First-principles data

At the the study of a defect (r2SCAN+rVV10, against HSE06's band edges) level, Li_Zn in Zn6As3Br2Cl in #55 shows a dopant formation energy ΔE_f at E_F = E_VBM + E_g/2 of 1.60 eV.
At the r²SCAN level, HfNi3 in #221 shows an average volume per atom of 12.6 Å3/atom.
At the r²SCAN level, a (010)-oriented Sr2Ni2GeP surface in #4 (non-spin-polarized) shows a γ_surf of 1.03 J m-2.
At the r²SCAN level, a (102)-oriented CaAu surface in #62 shows an electron work function of 3.11 eV.
At the r2SCAN+rVV10 level, Mg5Cd3Hf4O16 in #5 shows a shear elastic modulus of 56 GPa and a Young modulus of 149 GPa.
According to HSE06, HfOI2 in #71 has a calculated minimum direct band gap of 2.31 eV and a calculated band gap including spin-orbit coupling of 2.08 eV.
According to r²SCAN, PtInPb in #216 has a heat of formation of -0.41 eV per atom.
According to r²SCAN, Zr2Si2AsTe in P4/nmm has a mean surface energy of the equilibrium morphology of 0.67 J m-2, an area fraction of the dominant facet family in the Wulff shape of 60 %, a Wulff shape flatness of 3.29, an elongation of the equilibrium crystal shape of 1, a degree of sphericity of the equilibrium crystal habit of 0.73 and an E_f of a 5 nm nanoparticle of -0.703 eV per atom.
At the PBEsol level, a (100)-oriented PaAs surface in #225 shows an electron work function of 3.29 eV.
At the DD-r2SCANH with spin-orbit coupling level, scheelite strontium tungsten oxide shows a calculated band-gap energy of 7.55 eV.
According to r²SCAN, InVO2 in #12 (remark: the magnetic order is undecided) has a magnetic moment per atom of 0.45 μB per atom.
According to r²SCAN, SmTa26C27 in #225 (remark: 4f levels left out) has a calculated band-gap energy of 0.00 eV.